Simulation summary

formula, case, method, remark, result
gas-phase protolysis PtH(CH3)(cod) + H2 → PtH2(cod) + CH4, "cod: 1,5-cyclooctadiene", r2SCAN-D4//ωB97X-D3(BJ), the same calculation in ωB97M-V missed its lab check on activation energies, "transition-state enthalpy at 298 K (relative to the separated reactants, singlet path, step 1 of 2) 73.8 kJ/mol"
the gas-phase protolysis MoCp2Cl2 + HI → MoCpCl2I + CpH, -, r2SCAN-D4//ωB97X-D3(BJ), the same calculation in ωB97M-V missed its lab check on activation energies, "transition-state enthalpy at 298 K (relative to the separated reactants, singlet path, step 2 of 2) 90.5 kJ/mol"
gas-phase silylation Pt(CH₃)₂(COD) + SiH₂Cl₂ → Pt(SiHCl₂)(CH₃)(COD) + CH₄, "cod: 1,5-cyclooctadiene", PBE0-D3(BJ)//ωB97X-D3(BJ), not checked against measurements, "transition-state enthalpy at 298 K (relative to the separated reactants, singlet path, step 2 of 2) 26.9 kJ/mol"
the gas-phase ligand exchange BBr3 + BCl3 → BBr2Cl + BBrCl2, -, ωB97M-V//ωB97X-D3(BJ), not checked against measurements, "transition-state enthalpy at 298 K (relative to the separated reactants, singlet path, step 1 of 2) 57.9 kJ/mol"
"Ir(hfac)(CO) + CH₄ → IrH(hfac)(CH₃)(CO) (gas phase, oxidative addition)", hfac: hexafluoroacetylacetonate, ωB97M-V//ωB97X-D3(BJ), this method missed its lab check on activation energies, "transition-state enthalpy at 298 K (relative to the separated reactants, singlet path, step 2 of 2) -91.8 kJ/mol"
Co(CH₂CHCH₂)(CO)₃ + SiCl₄ → CoCl(CO)₃ + SiCl₃CH₂CHCH₂ (gas-phase ligand exchange), -, PW6B95-D3(BJ)//ωB97X-D3(BJ) (ωB97X-V for some structures), not checked against measurements, "transition-state enthalpy at 298 K (relative to the separated reactants, singlet path, step 2 of 2) 161.4 kJ/mol"
the gas-phase ligand exchange PtF6 + SiH2I2 → PtF5I + SiH2FI, -, r2SCAN-D4//ωB97X-D3(BJ), not checked against measurements; DFT didn't confirm the whole path; strong spin-orbit coupling is left out, "transition-state enthalpy at 298 K (relative to the separated reactants, triplet path, step 2 of 2) -131.9 kJ/mol"
gas-phase oxidative addition of Si₂H₆ to Ru(CH₂CHCH₂)₂ to form Ru(CH₂CHCH₂)₂(SiH₃)₂, -, ωB97M-V//ωB97X-D3(BJ), this method missed its lab check on activation energies, "transition-state enthalpy at 298 K (relative to the separated reactants, singlet path, step 2 of 2) -131.0 kJ/mol"
Ti(CH₃)Cl₃ + Al(C₂H₅)₃ → Ti(C₂H₅)Cl₃ + Al(C₂H₅)₂(CH₃) (gas-phase ligand exchange), -, PW6B95-D3(BJ)//ωB97X-D3(BJ), not checked against measurements, "transition-state enthalpy at 298 K (relative to the separated reactants, singlet path, step 2 of 2) -7.5 kJ/mol"